Computed values

[DFT (r2SCAN)] Ge (Fd-3m) doped with 1.56 at.% substitutional Sn (6.8×10²⁰ cm⁻³), periodic dopant array, charge state q = 0, cell fixed to the undoped r2SCAN lattice, local symmetry -43m (remark: not checked against measurements): mean radius R1 of the first coordination shell of Sn = 2.585 Å, Sn displacement from the substitutional site = 0.00 Å, mean NN distance dNN of the replaced atom (undoped host) = 2.458 Å
[hybrid DFT (HSE06)] wurtzite ZnO, interstitial Co atom (Co_i) (remark: a lower state may be missing; this method missed its lab check on levels): zero-phonon line (ZPL) for hole capture at q = +1 = 2.36 eV, relaxation energy for hole capture in charge state +1 = 1.66 eV
[harmonic transition-state theory on RPBE//rev-vdW-DF2] splitting of surface-bound SiH3Cl into surface-bound SiH2Cl and one hydrogen adatom on the molybdenum/silicon-terminated (110) face of tetragonal MoSi2 (remark: it probably has a faster way to split): lg(k_fwd/s⁻¹) at 200 °C = 12.5, lg(k_fwd/s⁻¹) at 300 °C = 12.6, lg(k_fwd/s⁻¹) at 400 °C = 12.7, log₁₀(k_−1/s⁻¹), reverse step, per site with θ = 1 for each reacting adsorbate, T = 300 °C = 11.8, common logarithm of the reaction probability per molecule striking the surface from the gas at 300 °C = 0.0
[one-shot HSE06 on r²SCAN+rVV10 orbitals and geometries] free-standing (111) slab of polar orthorhombic (Pca21) ZrO2 with 5 cation layers, spontaneous polarization along c, positive termination gains 1 F⁻ and negative termination has 1 O swapped for F, both per 46 Å² (remark: not checked against measurements; the k-mesh can miss a band edge): IP of the P+ surface = 8.10 eV, IP (P⁻ surface) = 7.75 eV, electron affinity (EA) on the face with positive polarisation charge = 2.62 eV, electron affinity (negative polarization face) = 2.27 eV, theoretical bandgap (counting any surface states) = 5.48 eV